Ba2CaHNbO6 in Cm was studied in r2SCAN meta-GGA, where its computed band gap equals 4.00 eV.
Within r2SCAN meta-GGA, ClFRb in I4/mmm is found to have a density of 3.13 g/cm³, an energy above competing phases of -21 meV/atom and a cohesive energy of 2.98 eV/atom.
Within optB86b-vdW, H2IPSn in Immm is found to have a density of 3.79 g/cm³ and an energy above competing phases of 73 meV/atom.
Within r²SCAN+rVV10, As2BaCu4 in R-3m is found to have a share of sunlight that a flat surface absorbs of 56 %, a plasmonic quality −ε1/ε2 at 1550 nm of 0.00, a reflectance at 1550 nm of 41 %, a transmittance of daylight through a film 10 nm thick of 28 %, a contrast of the reflectance between polarisations at 1550 nm of 22 points and a ratio of the second-greatest to the greatest of the three principal plasma energies of 1.